Computed values

We ran TASK on H interstitial near the amorphous HfO2/amorphous SiO2 interface (site in a-HfO2 at 5.5 Å from interface no. 2, bound to 1 O in the +2 state and to 3 Hf in the -1 state) (remark: one site in one model; shallow levels aren't counted) and found that its stable charge with the Fermi level at the VBM of amorphous HfO2 is 1 e and its stable charge with the Fermi level at the CBM of amorphous HfO2 is -1 e.